First-principles data

1. Al1 S1, two-dimensional structure, on the lattice of AlSe: r2SCAN mean nearest-neighbor separation 2.336 angstrom, height difference Δz between the highest and lowest atoms 2.793 angstrom, mean bond length between the S site and its 3 nearest neighbours 2.339 angstrom
2. YInAl2O6 (R32), -3% biaxial strain in the (0001) plane, other dimensions held: PBE mean nearest-neighbor separation 1.920 angstrom, minimum first-shell distance around In 2.086 angstrom, first-shell In bond distance (max.) 2.086 angstrom
3. ordered Hf₀.₅Zr₀.₅O₂ (#65), +2.25% shear strain between [100] and [010]: PBE mean nearest-neighbor separation 2.100 angstrom, minimum first-shell distance around Hf 2.096 angstrom, first-shell Hf bond distance (max.) 2.100 angstrom
4. Al2 Bi1 P1 (#160), +1.5% biaxial strain in the (11-20) plane, other dimensions held: PBE mean nearest-neighbor separation 2.511 angstrom, minimum first-shell distance around P 2.411 angstrom, first-shell P bond distance (max.) 2.551 angstrom
5. Ni1 Rh1 (#166): PBEsol mean nearest-neighbor separation 2.565 angstrom, lattice parameter a 2.613 angstrom, unit-cell parameter c 12.45 angstrom, mean bond length between the Rh site and its 12 nearest neighbours 2.589 angstrom
6. Fe1 S1 Te1 Ti6 (#174), on the lattice of Zr6FeTeS: r2SCAN mean nearest-neighbor separation 2.647 angstrom, mean bond length between the Ti site and its 2 nearest neighbours 2.599 angstrom
7. Bi1 Li1 O6 Ti2 (#146), +3% biaxial strain in the (0001) plane, other dimensions held: PBEsol mean nearest-neighbor separation 1.937 angstrom, minimum first-shell distance around O 1.859 angstrom, first-shell O bond distance (max.) 2.561 angstrom
8. ordered Ga₀.₆Al₀.₄N (#160), +1.5% biaxial strain in the (0001) plane, other dimensions held: r2SCAN mean nearest-neighbor separation 1.931 angstrom, minimum first-shell distance around Ga 1.956 angstrom, first-shell Ga bond distance (max.) 1.973 angstrom
9. Se1 Te3 V1 W1 (#156), on the lattice of WMoSeTe3: rev-vdW-DF2 mean nearest-neighbor separation 2.650 angstrom, mean bond length between the V site and its 6 nearest neighbours 2.607 angstrom
10. Fe (#229), +1.6% biaxial strain in the (001) plane, other dimensions held: LDA mean nearest-neighbor separation 2.408 angstrom, minimum first-shell distance around Fe 2.408 angstrom, first-shell Fe bond distance (max.) 2.408 angstrom
11. HfZrSn2Se8, sheet, +2.4% uniaxial strain in its plane, at right angles to a shortest lattice vector, other dimensions held: PBEsol mean nearest-neighbor separation 2.676 angstrom, height difference Δz between the highest and lowest atoms 3.136 angstrom, minimum first-shell distance around Se 2.659 angstrom, first-shell Se bond distance (max.) 2.797 angstrom
12. ordered InOCl₀.₅Br₀.₅ (#25), +0.75% shear strain between [100] and [001]: PBE+D3(BJ) mean nearest-neighbor separation 2.308 angstrom, minimum first-shell distance around In 2.155 angstrom, first-shell In bond distance (max.) 2.268 angstrom
13. RuWCN (Pmm2), on the lattice of TaWCN: PBE mean nearest-neighbor separation 2.179 angstrom, mean bond length between the Ru site and its 6 nearest neighbours 2.253 angstrom
14. Ga1 Te1, two-dimensional structure: r2SCAN mean nearest-neighbor separation 2.554 angstrom, height difference Δz between the highest and lowest atoms 4.947 angstrom, lattice parameter a 4.088 angstrom, mean bond length between the Te site and its 3 nearest neighbours 2.674 angstrom
15. ordered KTa₀.₅Nb₀.₅O₃ (#99), +1.6% biaxial strain in the (001) plane, other dimensions held: PBE mean nearest-neighbor separation 2.137 angstrom, minimum first-shell distance around O 1.876 angstrom, first-shell O bond distance (max.) 2.043 angstrom
16. O4 Sb4 Se1 Te1 (#12): PBE+D3(BJ) (remark: doubtful) mean nearest-neighbor separation 2.373 angstrom
17. N1 W1 (#139), +2.4% biaxial strain in the (001) plane, other dimensions held: PBE mean nearest-neighbor separation 2.122 angstrom, minimum first-shell distance around W 2.122 angstrom, first-shell W bond distance (max.) 2.122 angstrom
18. Al1 Ga1 In1 P3 (#156), +3% biaxial strain in the (0001) plane, other dimensions held: PBEsol mean nearest-neighbor separation 2.417 angstrom, minimum first-shell distance around P 2.370 angstrom, first-shell P bond distance (max.) 2.576 angstrom
19. ordered Sc₀.₅Al₀.₅N (#59), on the lattice of ScTiN2: PBE mean nearest-neighbor separation 2.122 angstrom, mean bond length between the Al site and its 6 nearest neighbours 2.138 angstrom
20. N6 Ta5 W1 (#12), on the lattice of WMo5N6: PBE mean nearest-neighbor separation 2.177 angstrom, mean bond length between the Ta site and its 6 nearest neighbours 2.184 angstrom
21. Rh2 Y1 (#227), -2.25% biaxial strain in the (001) plane, other dimensions held: PBEsol mean nearest-neighbor separation 2.724 angstrom, minimum first-shell distance around Y 3.024 angstrom, first-shell Y bond distance (max.) 3.177 angstrom
22. ZrSnS4, sheet, +0.5% biaxial strain in its plane: PBEsol mean nearest-neighbor separation 2.550 angstrom, height difference Δz between the highest and lowest atoms 2.909 angstrom, minimum first-shell distance around Zr 2.547 angstrom, first-shell Zr bond distance (max.) 2.610 angstrom
23. Mo3 N6 Nb2 Ti1 (#156), +6.75% shear strain between [11-20] and [1-100]: r2SCAN mean nearest-neighbor separation 2.163 angstrom, minimum first-shell distance around Ti 2.102 angstrom, first-shell Ti bond distance (max.) 2.154 angstrom
24. ordered Ta₀.₅Nb₀.₅C (#187), on the lattice of TaNbN2: PBE mean nearest-neighbor separation 2.201 angstrom, mean bond length between the C site and its 6 nearest neighbours 2.231 angstrom
25. ordered GeS₁.₅Se₀.₅ (#156), on the lattice of Ti2S3Se: rev-vdW-DF2 mean nearest-neighbor separation 2.440 angstrom, mean bond length between the Ge site and its 6 nearest neighbours 2.450 angstrom
26. ordered AlSe₀.₅S₀.₅, two-dimensional structure, +3% biaxial strain in its plane: PBEsol mean nearest-neighbor separation 2.377 angstrom, height difference Δz between the highest and lowest atoms 4.908 angstrom, minimum first-shell distance around Se 2.464 angstrom, first-shell Se bond distance (max.) 2.477 angstrom
27. Ba3W2O9 (R-3c), +2.25% shear strain between [1-100] and [0001]: LDA mean nearest-neighbor separation 2.075 angstrom, minimum first-shell distance around O 1.816 angstrom, first-shell O bond distance (max.) 2.075 angstrom
28. ordered Hf₀.₅Ti₀.₅O₂ (#47), +4.5% shear strain between [100] and [001]: PBEsol mean nearest-neighbor separation 1.987 angstrom, minimum first-shell distance around Hf 2.017 angstrom, first-shell Hf bond distance (max.) 2.082 angstrom
29. MnFeCo2Ni4 (Pmm2), +2% uniaxial strain along [100], other dimensions held: PBE mean nearest-neighbor separation 2.487 angstrom, minimum first-shell distance around Co 2.467 angstrom, first-shell Co bond distance (max.) 2.557 angstrom
30. Ag3 Sn2 Zn3 (#25), +1.12% shear strain between [010] and [001]: PBE mean nearest-neighbor separation 2.832 angstrom, minimum first-shell distance around Ag 2.744 angstrom, first-shell Ag bond distance (max.) 3.346 angstrom
31. Mo1 N2 Ti1 (#164), on the lattice of ZrMoN2: PBE mean nearest-neighbor separation 2.241 angstrom, mean bond length between the Ti site and its 6 nearest neighbours 2.229 angstrom
32. ordered NiGe₀.₂₅Si₀.₇₅ (#6), +1.5% uniaxial strain along [001], other dimensions held: LDA mean nearest-neighbor separation 2.262 angstrom, minimum first-shell distance around Ni 2.240 angstrom, first-shell Ni bond distance (max.) 2.759 angstrom